Calculated properties

r²SCAN run on Na2CdPb (F-43m, no. 216) finished: spectral reflectance R(λ) at 450 nm = 66 %, spectral reflectance R(λ) at 550 nm = 71 %, spectral reflectance R(λ) at 633 nm = 57 %, spectral reflectance R(λ) at 650 nm = 55 %
r²SCAN+rVV10 run on C4H11NO2 (P21/c, no. 14) finished: electron effective mass at 11° from [10−1] = 0.88 mₑ, electron m* (∥ b) = 1.4 mₑ, electron effective mass at 24° from [101] = 1.5 mₑ